DFT results

Ba2Cd (I4/mmm), (110) surface, 8.9 Å film; MACE-MPA-0 (machine-learned potential); surface energy σ 0.32 J m⁻²